| crystal | theory | result |
|---|---|---|
| TiTc(110) [Pm-3m]/ZnS(110) [F-43m] junction | r2SCAN+rVV10 | shortest distance across the interface 2.39 Å; dipole-induced potential shift at the interface 0.272 eV |
| P63/mmc Ti(10-10) on F-43m BP(100) | r2SCAN+rVV10 | shortest distance across the interface 2.16 Å |